Calculated properties

crystal; symmetry; method; remark; calculated smallest direct gap [eV]
stannite BeCu2SnSe4; -; PBE0-1/3; doubtful: the cell isn't fully relaxed; 2.052
SrTiIrGa; F-43m; PBEsol; -; 0.782
Mg2Cd3Se2Te3; Imm2, orthorhombic; rev-vdW-DF2; -; 0.943
In2S2Se; Imm2, orthorhombic; r2SCAN; -; 0.745